Calculated properties

AM05 predicts that ScFeGe [I4/mmm, #139] (FM ordering) (remark: doubtful: it includes the strain energy of another functional's geometry) has a formation energy of -0.63 eV atom⁻¹.
rVV10 gives Ga2P2Se3Te3 [P2/m, #10] a DOS near E_F (about ±0.2 eV) of 0.336 states/eV per atom.
PET-OMAD-S (machine-learned potential) predicts that Ta4Al3 [I4/mmm, #139] has a second-order elastic constant C44 of 65.83 GPa and a Poisson's ratio (Hill) of 0.374.
rMGGAC predicts that MoAlF6 [Fm-3m] has a magnetic moment per atom of 0.38 Bohr magnetons per atom.